LDA run on Cu6AlGe (space group P4/mmm) finished: calculated bandgap = 0.0 eV
r2SCAN run on La4SbSe2S (space group Imma) finished: electronic DOS in a window of about ±0.4 eV centered on the Fermi energy = 0.508 states/eV per atom
HSE06 run on (100)-oriented americium(III) oxychloride surface (space group P4/nmm), slab thickness = 9.9 Å (remark: doubtful) finished: calculated bandgap = 2.2 eV
r2SCAN run on lead tetragermanate (space group C2), neutral vacancy on the O sublattice (VO) (site 5 of 5), 28-atom supercell, elemental reference states finished: energy of formation = 3.5 eV